| Formula | System | Functional | Remark | Ti 2p3/2 BE (vs. E_vac of the adsorbate-free surface, one-point calibration to experiment) [eV] |
|---|---|---|---|---|
| (001)-oriented anatase TiO2 after surface hydroxylation (4.7 × 10¹⁴ terminal OH groups/cm²) | surface Ti atom (bonded to 5 O, and to O of the adsorbate; 1.6 Å below the adsorbate-free surface's top heavy atom) beside intact adsorbed acetylacetone (enol), coverage = 0.78/nm2 | HSE06 ΔSCF on r²SCAN+rVV10 geometries | the real surface's full reconstruction is left out; its calibration, in a metal, may not carry over; less sure, as electrons probably drifted into a level that the hole pulls down; less sure for a transition metal in a compound | 463.84 |